Calculated properties

| compound | symmetry | case | functional | remark | substitutional energy [eV] |
|---|---|---|---|---|---|
| Ti4NbN5 | C2/m | point defect C_N (next to 2 Nb and 4 Ti), 1 out of 15 | SevenNet-l3i5 (machine-learned potential) | - | 1.38 |
| PdNiSi2 | Pmn2_1 | point defect Ag_Pd, 1 out of 8 | r²SCAN | - | 2.32 |
| NaSnSb | P6_3mc | point defect Si_Sb, 1 out of 8 | LAK | doubtful: it includes the strain energy of another functional's geometry | 1.04 |
| indium monosulfide (InS) | - | point defect I_S in a sheet, 1 out of 18 | GGA-PBEsol | doubtful | 1.27 |
| GeSi5 | Pmma | point defect As_Si (site 2 of 5), 1 out of 40 | PET-OMat-S (machine-learned potential) | - | 0.28 |
| La5YO9 | Cm | P substituting for O (site 1 of 9), 1 in 18 | r²SCAN | doubtful: it includes the strain energy of another functional's geometry | 6.05 |
| ordered Mg0.5Zn0.5O | P4/mmm | point defect Li_Zn, -1.5% (001) epitaxial strain, dopant fraction 1/8 | GGA-PBEsol | - | -0.44 |
| TaWMo | I4mm | point defect Zr_Ta, 1 out of 9 | PET-OMat-S (machine-learned potential) | - | 0.55 |
| Si3GeO8 | C2 | Al substituting for Si (site 1 of 2), 1 in 12 | r²SCAN | - | 2.83 |
| Hg3SeTe2 | I-4m2 | point defect S_Se, 1 out of 5 | GGA-PBEsol | - | 0.12 |
| Ca2Cu6P5 | Fmmm | point defect Cd_Ca, 1 out of 4 | PET-OMat-S (machine-learned potential) | - | 3.28 |
| Ca2GeO4 | P21/c | N substituting for O (site 2 of 4), 1 in 16 | SevenNet-l3i5 (machine-learned potential) | - | 5.25 |
| tantalum digermanide (TaGe2) | P3_212 | point defect As_Ge, 1 out of 18 | MACE-MPA-0 (machine-learned potential) | - | 0.17 |
| AlInGa4P4As2 | Cm | point defect Si_P (next to 1 Al and 3 Ga), 1 out of 12 | r²SCAN | doubtful: it includes the strain energy of another functional's geometry | 2.05 |
| HfTaPtSe6 | - | point defect As_Se (next to 1 Hf and 2 Ta) in a sheet, 1 out of 18 | PET-MAD-S 1.6 (machine-learned potential) | - | 1.11 |
| Ni3Ti-type HfPt3 | - | point defect Y_Hf (site 1 of 2), 1 out of 8 | r²SCAN | - | 0.24 |
| ordered Si0.5Ge1.5N2O | P1 | point defect S_N (site 2 of 4), 1 out of 12 | PET-OMat-S+D3(BJ) (machine-learned potential) | - | 1.91 |
| ordered Ta0.5Nb0.5Ru | P4/mmm | point defect Zr_Ta, 1 out of 8 | r²SCAN | doubtful: it includes the strain energy of another functional's geometry | -0.23 |
| ordered Ge1.5Si1.5N4 | C2 | point defect Al_Ge (site 1 of 2), 1 out of 6 | GGA-PBE | - | -1.41 |
| MgRh6P4 | P-6m2 | O substituting for P (9-fold site), 1 in 12 | GGA-PBEsol | - | 3.14 |
| RbZn4As3 | P4/mmm | point defect Si_As (8-fold site), 1 out of 12 | SevenNet-0+D3(BJ) (machine-learned potential) | - | 0.53 |
| ZrSnS4 | P2/m | point defect Br_S (next to 2 Sn and 1 Zr), 1 out of 16 | DFT-LDA | doubtful: it includes the strain energy of another functional's geometry | -0.97 |
| tin(II) fluoride (SnF2) | P4_12_12 | point defect Li_Sn, 1 out of 8 | PET-OMat-S (machine-learned potential) | - | -0.59 |
| Pb3ZrTi2O9 | Pmm2 | point defect Ag_Pb (site 2 of 2), 1 out of 6 | GGA-PBEsol | - | 3.52 |